compound & system & functional & remark & result \\
\hline
bare β-Si3N4(0001) & C atom (bonded to 2 H, N and C; C-N 1.50 Å, C-C 1.52 Å) of intact adsorbed Hf(NEtMe)4, coverage 0.67 per nm² & r2SCAN+rVV10 & the surface is metastable, as it has a lower form; partly dissociated, with a bond stretched by over 18% & shortest bond length C-H 1.08 Å; longest bond length C-H 1.09 Å; height above the adsorbate-free surface's top heavy atom 1.8 Å \\
clean GaAs(110) slab & C atom (bonded to 3 H and N; C-N 1.47 Å; one of 2 alike) of intact adsorbed Sn(NMe2)4, adsorbate coverage of 0.74 per nm² & r2SCAN+rVV10 & partly dissociated, with a bond stretched by over 18% & shortest bond length C-H 1.09 Å; longest bond length C-H 1.10 Å; height above the adsorbate-free surface's top heavy atom 2.0 Å \\
adsorbate-free 4H-SiC(11-20) surface & C atom (in C2H5; bonded to 3 H and C) of reacted ZnEt2 (split into C2H5Zn (on C and Si) and C2H5 (on Si)), adsorbate coverage of 0.93 per nm² & r2SCAN+rVV10 & other products may be lower & shortest bond length C-H 1.09 Å; longest bond length C-H 1.10 Å; bond length C-C 1.53 Å; height above the adsorbate-free surface's top heavy atom 2.8 Å \\
bare θ-TaN(0001), ending in Ta & C atom (in CH3; bonded to 3 H, and to 3 Ta of the surface) of reacted SiMe3Cl (split into C2H6Si (on Ta), CH3 (on Ta) and Cl (on Ta)), adsorbate coverage of 1.12 per nm² & r2SCAN+rVV10 & the surface is metastable, as it has a lower form; other products may be lower & shortest bond length C-H 1.12 Å; longest bond length C-H 1.14 Å; shortest bond length C-Ta (to the surface) 2.29 Å; longest bond length C-Ta (to the surface) 2.49 Å; height above the adsorbate-free surface's top heavy atom 1.7 Å \\